Ti2Ni2SiGe [P21/m], 2 + 2 superlattice | DFT-HSE06 | average DOS within approximately ±0.4 eV of the Fermi level 0.225 states/eV per atom
MgY3Al2 [P4/mmm] | OFR2 | average DOS within approximately ±0.4 eV of the Fermi level 0.588 states/eV per atom